Computed values

Crystal & Symmetry & Case & Functional & Result \\
\hline
corundum (Al$_{2}$O$_{3}$) & - & platinum-on-aluminum substitution, charge -1, spin 1, about C3 symmetry & PBEsol on HSE06 geometries & integrated spin density summed over all Al sites 0.01 electrons; integrated spin density summed over all O sites 0.73 electrons; integrated spin density summed over all Pt sites 1.26 electrons \\
wurtzite AlN & P63mc & Mg on Al's site next to a vacancy of N, charge -1, spin 1/2, about Cs symmetry & r²SCAN on HSE06 geometries & integrated spin density summed over all Al sites 0.66 electrons; integrated spin density summed over all Mg sites 0.06 electrons; integrated spin density summed over all N sites 0.28 electrons \\